PBE+U gives HfNF in F-43m a frequency of the lowest Γ-point optical mode (negative values denote imaginary frequencies) of 266.9 cm^-1.
MACE-MPA-0+D3(BJ) (machine-learned potential) gives In<sub>4</sub>TeSe<sub>2</sub>S in P3m1 a frequency of the lowest Γ-point optical mode (negative values denote imaginary frequencies) of 13.68 cm^-1.
DFT-PBE predicts that rocksalt ZnO (-1% biaxial strain parallel to (110)) has a frequency of the lowest Γ-point optical mode (negative values denote imaginary frequencies) of 205.7 cm^-1 and an average high-frequency dielectric constant of 5.476. When unstrained ZnO (wurtzite, P63mc) is measured, the electronic permittivity is 3.7 (298 K).
PET-OMat-S (machine-learned potential) gives Sr<sub>2</sub>RuBiO<sub>6</sub> in Fm-3m (remark: not the ground state) a frequency of the lowest Γ-point optical mode (negative values denote imaginary frequencies) of -183.8 cm^-1.
DFT-r2SCAN gives CaTeO4 in Cmcm a frequency of the lowest Γ-point optical mode (negative values denote imaginary frequencies) of 35.99 cm^-1.
PBEsol+U gives Pb2ZrTiO6 in Pmm2 (started as Pmm2) a frequency of the lowest Γ-point optical mode (negative values denote imaginary frequencies) of 40.46 cm^-1.
PBE+D3(BJ) gives TaMoSe<sub>4</sub> in P-6m2 (+3% biaxial strain in (0001), no Poisson relaxation) a frequency of the lowest Γ-point optical mode (negative values denote imaginary frequencies) of 24.93 cm^-1.
SevenNet-l3i5 (machine-learned potential) predicts that Y<sub>2</sub>ScAlO<sub>6</sub> in R-3 has a frequency of the lowest Γ-point optical mode (negative values denote imaginary frequencies) of 105.1 cm^-1.
DFT-PBE predicts that TiO<sub>2</sub> in P6<sub>2</sub>22 has a frequency of the lowest Γ-point optical mode (negative values denote imaginary frequencies) of 12.80 cm^-1, an average high-frequency dielectric constant of 3.657, a n<sub>∞</sub> (orientational average) of 1.912 and a birefringence (n<sub>e</sub> − n<sub>o</sub>) of 0.036. As measured, TiO2 (phase not stated) has a refractive index of 2.7. As measured, TiO2 (rutile, P42/mnm) has an electronic permittivity of 7.37 (weighted mean over directions) and a size of the birefringence of 0.287 (visible).
DFT (LDA) predicts that SiGe in Ama2 (+1.6% uniaxial strain parallel to [100]) has a frequency of the lowest Γ-point optical mode (negative values denote imaginary frequencies) of 66.72 cm^-1.
Stillinger-Weber (force field) gives Hg<sub>6</sub>STe<sub>5</sub> in P-4m2 a frequency of the lowest Γ-point optical mode (negative values denote imaginary frequencies) of 25.61 cm^-1.
DFT-PBE predicts that RbAgBr<sub>2</sub> in P-3m1 has a frequency of the lowest Γ-point optical mode (negative values denote imaginary frequencies) of 40.29 cm^-1.
GFN1-xTB (tight binding) predicts that In<sub>2</sub>PAs in P-4m2 (+1.5% biaxial strain parallel to (001)) has a frequency of the lowest Γ-point optical mode (negative values denote imaginary frequencies) of 36.78 cm^-1.
DFT-PBEsol predicts that SiTeO<sub>4</sub> in Cmmm (lattice parameters set to GeTeO<sub>4</sub> values) has a frequency of the lowest Γ-point optical mode (negative values denote imaginary frequencies) of -158.2 cm^-1.
DFT-PBE gives tetragonal zircon BiVO<sub>4</sub> (+2.4% uniaxial strain parallel to [110]) a frequency of the lowest Γ-point optical mode (negative values denote imaginary frequencies) of 62.56 cm^-1, an average high-frequency dielectric constant of 5.654 and a n<sub>∞</sub> (orientational average) of 2.378. Experimentally, unstrained BiVO4 (phase not stated) has a refractive index of 2.45 (single crystal, at 670 nm, mean refractive index).
SevenNet-l3i5 (machine-learned potential) predicts that NiAs-type MnSe (+3% biaxial strain in (0001), no Poisson relaxation) has a frequency of the lowest Γ-point optical mode (negative values denote imaginary frequencies) of 95.79 cm^-1.